Calculated properties

Q: What does DD-PBE0 on HSE06 geometries give for a Rh interstitial in corundum (alumina) (charge +1, spin 1, about S6 symmetry, nucleus: Al with 6 O at 1.83 to 1.98 Å, 3.7 Å from the atom with the most spin, mean of 6 alike)?
A: The quadrupole coupling constant C_Q(²⁷Al) is -3.79 MHz and the N↑ − N↓ in the atom's Voronoi cell is 0.003 electrons.

Q: What does DFT-r2SCAN give for a Ga atom (bonded to 4 O; 2.95 Å from the defect) at an O vacancy holding two H (charge +2; as one H on metal and a hydroxyl; the missing O was bonded to 2 Ga and 1 Zn; nearest metals Ga at 1.6 Å, Zn at 2.7 Å, Ga at 2.8 Å, Ga at 2.8 Å and Ga at 3.1 Å) in amorphous In-Ga-Zn-O (In:Ga:Zn = 1:2:1) (remark: such values missed their lab check; a learned potential made the glass)?
A: The C_Q (e²qQ/h) of ⁷¹Ga is 11.3 MHz and the quadrupolar asymmetry is 0.50.

Q: What does DFT-HSE06 give for Fe on the Hf site in ordered Hf₀.₅Zr₀.₅O₂ (Pc, monoclinic) (polar orthorhombic phase, Hf and Zr in alternate (001) planes, charge +1, spin 5/2, about C1 symmetry, nucleus: Zr with 7 O at 2.03 to 2.25 Å, 3.31 Å from the atom with the most spin) (remark: hardly checked against measurements for such a metal; a lower, rearranged state exists; the isotropic part lacks core polarization)?
A: The axial hyperfine parameter b of ⁹¹Zr (defined by A∥ = a + 2b) is -0.34 MHz.

Q: What does DD-RSH-CAM give for Mn on the Nb site in ferroelectric lithium niobate?
A: The nearest-neighbour distance d_NN of Mn (neighbour: O), charge -1 is 1.83 angstrom, the manganese displacement from the lattice site in the -1 charge state is 0.06 angstrom, the nearest-neighbour distance d_NN of Mn (neighbour: O), charge -2 is 1.87 angstrom, the manganese displacement from the lattice site in the -2 charge state is 0.09 angstrom, the nearest-neighbour distance d_NN of Mn (neighbour: O), charge -3 is 2.08 angstrom and the manganese displacement from the lattice site in the -3 charge state is 0.05 angstrom.

Task: estimate the DFT-HSE06 result for HfO₂ in the polar orthorhombic Pca2_1 structure with S substituted on 3.12% of the anion sites (stress-free, Hf32O62S2 cell).
Answer: mean static dielectric constant at fixed strain 21.7, κ along the long axis a (static, fixed strain) 19.5, κ along b (static, fixed strain) 23.1 and static dielectric constant parallel to the polarization axis c at constant strain 22.6

Task: estimate the rev-vdW-DF2 result for Al(CH3)2Cl adsorbed on Al/Sc-terminated Al3Sc(111) precovered with 2.5 Me-amd per nm² (2.03 nm² cell, Me-amd: N,N'-dimethylacetamidinate) (remark: this method missed its lab check on clean surfaces).
Answer: binding energy to the surface (negative if bound) -1.20 eV

Q: What does r²SCAN with HSE06 band edges + a polaron self-interaction correction give for Au on Mg's site in MgZn3Se4 (P-43m) (an ordered alloy, in the growth that favours it most, with chemical potentials relative to the elements of 0 eV for Au and -2.68 eV for Mg) (remark: not checked against measurements)?
A: The E_form at the VBM (q = 0) is 1.08 eV.

Q: What does DD-PBE0 on HSE06 geometries give for Pd on Al's site in wurtzite AlN (P63mc) (charge 0, spin 3/2, about C3v symmetry)?
A: The net spin magnetization summed over all Al sites is 0.11 electrons, the net spin magnetization summed over all N sites is 1.47 electrons and the net spin magnetization summed over all Pd sites is 1.42 electrons.

Task: estimate the r²SCAN+rVV10//rev-vdW-DF2 result for CH₃CH₂I* dissociation to CH₃CHI* + H* on Cl/Ir(111) with 7.8 Cl atoms/nm² (1.03 nm² cell) (remark: not checked against measurements; the search may have missed a lower arrangement of the layer).
Answer: reaction energy relative to isolated adsorbed species, without coadsorbate interactions 0.75 eV

Task: estimate the DFT-r2SCAN result for vanadium (V, which isn't a vacancy) on Y's site in cubic Y2O3 (Ia-3) (on the Y site with 6 O neighbours at a mean 2.28 Å, net spin 1 μB at charge +3 and 0 μB at charge +2) (remark: one charge would lose its carrier to a band; such energies were too low in their lab check).
Answer: vertical emission energy for radiative capture of an electron by the defect in charge state +3 3.88 eV

Q: What does DFT-r2SCAN give for the Al_Ru-N_i pair in ruthenium (P6₃/mmc, hexagonal) (96-site supercell, 4.53 Å apart, sharing 1 host neighbour, N beside 6 Ru)?
A: The relaxation volume difference ΔΩ_rel (pair minus sum of isolated defects) is -0.3 Å^3, the largest shift in position of any host atom is 0.13 angstrom, the Bader charge on Al is 2.02 e, the shortest Al-Ru interatomic distance is 2.60 angstrom, the off-center displacement of Al is 0.05 angstrom and the Bader charge on N is -1.08 e.

Q: What does DFT-HSE06 give for V_O defect in the interface region of HfSiO₄ on Si(001) (2.7 Å into the amorphous HfSiO4 from interface 1, the upper (001) face of Si against HfSiO4, at a site bonded to 2 Hf + 1 Si) (remark: one site in one model)?
A: The net spin moment of the cell at charge +2 is 0.00 μB and the shortest Hf-Hf distance across the vacancy in charge state +2 is 3.82 angstrom.